Cu2NiAlTe4 in I-42m
functional: r2SCAN
ΔHf: -0.23 eV/atom

CdSe in Pmmn, (100) surface, 4.3-Å-thick slab
functional: LDA
E_vac − E_CBM: 4.28 eV
experiment: CdSe (hexagonal, P63mc): electron affinity = 4.95 eV

HfGe2 in Cmcm
functional: r2SCAN+SOC
DOS within ~0.2 eV of EF: 0.277 states/eV per atom

Fe4CoNiSn6 in Immm
functional: BLYP
DOS within ~0.4 eV of EF: 0.728 states/eV per atom
spin polarization near EF: -32.27 %
largest local spin magnetic moment μ_spin: 1.318 Bohr magnetons

Co4PtNi4 in I4/mmm, (110) surface, 5.3-Å-thick slab
functional: PBEsol
net magnetization: 1.20 Bohr magnetons per atom

MnFe2Co3Ni6 in P2/m
functional: PBEsol
lattice parameter along the a axis: 4.936 Å
lattice constant b: 3.477 Å
c lattice constant: 7.787 Å

Pt3Al in P4/mbm
functional: AM05
DOS within ~0.4 eV of EF: 0.549 states/eV per atom

SrCa2Au in P4mm
functional: PBEsol
volume: 33.4 Å^3/atom

Fe6CoNi in R-3m, neutral Fe vacancy (next to 1 Co, 4 Fe and 3 Ni), periodic cell with 32 atoms
functional: r2SCAN
DOS within ~0.4 eV of EF: 0.510 states/eV per atom
spin polarization near EF: -47.56 %
total spin moment per cell: 74.06 Bohr magnetons
largest local spin magnetic moment μ_spin: 3.068 Bohr magnetons

HfAu2Al in P63/mmc, (10-10) surface, 3.8-Å-thick slab
functional: BEEF-vdW
remark: doubtful: it includes the strain energy of another functional's geometry
surface energy γ: 1.49 J/m²

NpOSe in P4/nmm, (100) surface, 7.6-Å-thick slab
functional: PBEsol
surface energy γ: 1.02 J/m²

ordered PbS0.25Se0.5Te0.25 in R3m, (11-20) surface, 10.8-Å-thick slab
functional: revTPSS
E_vac − E_CBM: 3.80 eV

Mn3FePdNi5 in Pmm2
functional: PBEsol
net magnetization: 1.56 Bohr magnetons per atom

Hf4CoBi2 in I4/mcm
functional: PET-OMat-S (machine-learned potential)
bulk elastic modulus: 78 GPa

Sr5Cu3 in Fmmm, neutral Cu vacancy (9-fold site), periodic cell with 32 atoms
functional: PBEsol
remark: doubtful: it relaxed to a cell whose proportions differ from the given one's by over 8%
DOS within ~0.4 eV of EF: 0.738 states/eV per atom

La4As3Se in P2/c, neutral La vacancy (next to 4 As and 2 Se), periodic cell with 32 atoms
functional: HISS
DOS within ~0.4 eV of EF: 0.127 states/eV per atom